DFT results

W4S7Te in Cm, +0.8% uniaxial strain along [100] by vdW-DF2 → CBM effective mass 0.57 m0
InGa5Te5Se, sheet, +1.5% biaxial strain in its plane by DFT (PBE) (remark: doubtful) → E_vac − E_VBM 5.34 eV
ZnCd2Hg3S3Te3 in Cm, -1% biaxial strain in the (001) plane by Stillinger-Weber (force field) → cell volume per atom 28.0 A^3/atom
rock-salt SnTe in Fm3̄m by mBJ → calculated Eg (direct) 0.247 eV [lab value: band gap = 0.18 eV (NaCl type, at L)]